r2SCAN on r2SCAN+rVV10 geometries predicts that a C atom (in a molecule with no bond to the surface; bonded to 3 H and O) of intact adsorbed MeOH on silylated SiO₂ (α-cristobalite, (101) face) with 2.4 –OSi(CH₃)₃ and 2.4 residual OH per nm² (0.61 nm⁻² coverage) (remark: one of several forms of this termination) has a Bader charge of C (ground state) of 0.49 e, a Bader charge of C (with the core hole, counting its charge) of -0.57 e and an adsorbate's gain of Bader electrons with the core hole (which overstates the charge transfer) of 0.10.
r2SCAN on r2SCAN+rVV10 geometries predicts that a C atom (bonded to 3 H and Hf) of intact adsorbed HfCp2Me2 on Ru(0001), with a quarter layer of O in hcp hollows (2×2) (coverage 0.99 per nm²) (remark: at best metastable, as a reacted form is lower) has a Bader charge of C (ground state) of -0.44 e.